The reaction HfCp(NMe2)3 → C11H22HfN3* + H* (by C-H scission; HfCp(NMe2)3 = (cyclopentadienyl)tris(dimethylamido)hafnium) at a full inhibitor layer of pivalic acid (bound by tBuCOOH → C5H9O2* + ½ H2; 3.4 per nm²), less one molecule per cell, on bare Cu(111) (1.48 nm² cell) was studied in r²SCAN+rVV10 (remark: an unconfirmed saddle; the inhibitors move aside, over an unknown barrier), where its dTS(C–H), reacting atoms equals 1.71 angstrom, its dTS(H–Cu), reacting atoms equals 1.55 angstrom and its dTS(C–Cu), reacting atoms equals 1.99 angstrom.
Within r²SCAN+rVV10, the reaction Hf(OtBu)4 → C16H35HfO4* + H* (by C-H scission; Hf(OtBu)4 = tetrakis(tert-butoxo)hafnium) at a full inhibitor layer of ethanol (bound by EtOH → C2H5O* + ½ H2; 6.7 per nm²) on clean (110) facet of W (in-plane cell area 1.48 nm²) (remark: an unconfirmed saddle) is found to have a dTS(C–H), reacting atoms of 1.89 angstrom, a dTS(H–W), reacting atoms of 2.02 angstrom and a dTS(C–W), reacting atoms of 3.34 angstrom.
Within r²SCAN+rVV10, the reaction Hf(NEtMe)4 → C12H31HfN4* + H* (by C-H scission; Hf(NEtMe)4 = tetrakis(ethylmethylamido)hafnium) at a full inhibitor layer of (dimethylamino)trimethylsilane (bound by SiMe3(NMe2) → SiC5H14N* + ½ H2; 1.9 per nm²), less one molecule per cell, on bare Ru(0001) (1.57 nm² cell) (remark: an unconfirmed saddle; the inhibitors move aside, over an unknown barrier) is found to have a dTS(C–H), reacting atoms of 1.51 angstrom, a dTS(H–Ru), reacting atoms of 1.64 angstrom and a dTS(C–Ru), reacting atoms of 2.29 angstrom.
Within r²SCAN+rVV10, the reaction Mo(PhEt)2 → C16H19Mo* + H* (by C-H scission; Mo(PhEt)2 = bis(ethylbenzene)molybdenum) at a full inhibitor layer of acetic acid (bound by AcOH → C2H3O* + O* + ½ H2; 3.9 per nm²), less one molecule per cell, on bare Mo(110) (1.54 nm² cell) (remark: an unconfirmed saddle; the inhibitors move aside, over an unknown barrier) is found to have a dTS(C–H), reacting atoms of 1.52 angstrom, a dTS(H–Mo), reacting atoms of 1.83 angstrom and a dTS(C–Mo), reacting atoms of 2.44 angstrom.